DFT results

Task: estimate the DFT-PBEsol result for Ba2SbNbO6 (C2/m).
Answer: formation energy -2.53 eV/atom

Q: What does hybrid DFT (HSE06) give for platinum ditelluride (I4/mmm) (remark: doubtful: it includes the strain energy of another functional's geometry)?
A: The formation energy is 0.15 eV/atom.
Experimentally, PtTe2 (P-3m1) has a formation enthalpy of -14 kcal/mol (298 K).

Task: estimate the PET-OMat-S (machine-learned potential) result for In3Al2As3Sb2 (R3m).
Answer: formation energy -0.20 eV/atom

Task: estimate the DFT (LDA) result for Mo3 S5 Sn1 Te3 (P3m1) (remark: doubtful: it includes the strain energy of another functional's geometry).
Answer: formation energy -0.57 eV/atom

Q: What does DFT-PBEsol give for ordered Cd₀.₅Zn₀.₅Te (R3m)?
A: The formation energy is -0.37 eV/atom.

Q: What does DFT (LDA) give for As4 In4 Mg1 Se1 (R3m) (remark: doubtful: it includes the strain energy of another functional's geometry)?
A: The formation energy is -0.37 eV/atom.

Q: What does DFT-PBEsol give for Cs1 O4 Se1 (P-1)?
A: The formation energy is -1.02 eV/atom.

Q: What does DFT (r2SCAN) give for Nb2 Ta4 V1 (Cmmm)?
A: The formation energy is 0.08 eV/atom.

Q: What does AM05 give for potassium aluminate (Pna2₁)?
A: The formation energy is -2.61 eV/atom.
In the lab, KAlO2 (Pbca) shows a formation enthalpy of -1141 kJ/mol (298 K).

Q: What does LAK give for Ag1 Cu1 Hf2 (P4mm)?
A: The formation energy is -0.04 eV/atom.

Q: What does PET-OMAD-S+D3(BJ) (machine-learned potential) give for As3 B7 P2 Sb2 (R3m)?
A: The formation energy is 0.04 eV/atom.

Task: estimate the DFT-PBEsol result for Ga2Al4N3As3 (Pmm2).
Answer: formation energy -0.53 eV/atom

Q: What does MACE-MPA-0 (machine-learned potential) give for Mg2Ge2As3P (C2)?
A: The formation energy is -0.28 eV/atom.

Q: What does DFT (r2SCAN) give for Cd2 O3 Zn1 (Cc)?
A: The formation energy is -1.31 eV/atom.

Task: estimate the r2SCAN+SOC result for Hg4 S1 Se1 Te2 (R3m) (remark: doubtful: it includes the strain energy of another functional's geometry).
Answer: formation energy -0.22 eV/atom

Task: estimate the DFT (LDA) result for In4SiGeS2Te4 (Amm2) (remark: doubtful: it includes the strain energy of another functional's geometry).
Answer: formation energy -0.22 eV/atom

Q: What does DFT-PBEsol give for Ba2MnZn2Sb2O2 (I4/mmm)?
A: The formation energy is -1.20 eV/atom.

Q: What does DFT (r2SCAN) give for KRb2Cu3P2 (R-3m)?
A: The formation energy is -0.37 eV/atom.

Task: estimate the MACE-MPA-0 (machine-learned potential) result for Ag1 Ni2 W1 (P4/mmm).
Answer: formation energy 0.10 eV/atom

Q: What does AM05+SOC give for Ge4 Pb7 Sn1 (P3m1)?
A: The formation energy is 0.19 eV/atom.

Task: estimate the DFT-PBEsol result for Al4 As1 N3 (Pmm2).
Answer: formation energy -0.98 eV/atom

Q: What does optB88-vdW give for Ge2BiSbTe5 (Cm) (remark: doubtful: it includes the strain energy of another functional's geometry)?
A: The formation energy is -0.09 eV/atom.

Q: What does DFT (r2SCAN) give for Cd4 Mg1 S2 Te3 (R3m)?
A: The formation energy is -0.74 eV/atom.

Task: estimate the rVV10 result for PdNiTe4 (P2/m).
Answer: formation energy -0.23 eV/atom

Task: estimate the r2SCAN+SOC result for Sc4Ir3 (R-3m).
Answer: formation energy -1.00 eV/atom

Q: What does hybrid DFT (HSE06) give for A15 Nb₃Ga (Pm-3n)?
A: The formation energy is -0.25 eV/atom.

Q: What does DFT-PBEsol give for RhCu (Pm-3m)?
A: The formation energy is 0.17 eV/atom.

Q: What does MACE-MPA-0 (machine-learned potential) give for barium titanium selenide (P4mm)?
A: The formation energy is -1.43 eV/atom.

Q: What does DFT-PBEsol give for Al1 Ga1 In3 Sb5 (Cm)?
A: The formation energy is -0.09 eV/atom.

Q: What does MS1 give for C1 Nb2 Si1 (Pmn2₁)?
A: The formation energy is -0.32 eV/atom.

Task: estimate the DFT (r2SCAN) result for Hg6SeS5 (P1) (remark: doubtful: it includes the strain energy of another functional's geometry).
Answer: formation energy -0.22 eV/atom

Task: estimate the r2SCAN+rVV10 result for Cu1 K1 O1 (I4/mmm).
Answer: formation energy -1.10 eV/atom